Formula, Method, min. optical phonon freq. at Γ (imag. as negative) [cm-1]
MgAgAs-type SnAuLu, GGA-PBE, 124.2